compound, symmetry, system, functional, largest atomic shift in the host crystal [angstrom]
RuIr3O8, Immm, "neutral O interstitial, 24-atom cell", r2SCAN meta-GGA, 0.656
AlGa₄Cu, I4/mcm, "neutral copper self-interstitial, 24-atom cell", r2SCAN meta-GGA, 0.210
MoSc₂MgO₆, R3, "neutral scandium self-interstitial, 40-atom cell", r2SCAN meta-GGA, 0.457
PtFeHf₄, P4/mcc, "neutral interstitial oxygen atom, 24-atom cell", r2SCAN meta-GGA, 0.207
GeC, P6₃/mmc, "neutral interstitial helium atom, 36-atom cell", r²SCAN+rVV10, 0.394
Hf2N, Pnnm, "neutral H interstitial, 24-atom cell", r2SCAN meta-GGA, 0.042
Ru2NiB2, P4/mbm, "neutral B vacancy, 40-atom cell", r2SCAN meta-GGA, 0.145
PtSe, P4₂/m, "neutral interstitial neon atom, 32-atom cell", r2SCAN meta-GGA, 0.371